Au₂GeSe₃ (#44) by DFT (LDA) (remark: doubtful: it includes the strain energy of another functional's geometry) => heat of formation 0.00 eV atom⁻¹
Pd3Pt3Ge8 (P2/m) by WC => D(E) averaged from about 0.4 eV below to about 0.4 eV above E_F 0.358 states/eV per atom
Ta₅Mn₄Fe (#123) by WC => D(E) averaged from about 0.2 eV below to about 0.2 eV above E_F 0.415 states/eV per atom, spin polarization around the Fermi energy 40.80 %, largest atomic spin magnetic moment 0.903 μB
Mo₄GeC₂As (#187) by DFT-HSE06 => calculated energy band gap 0.00 eV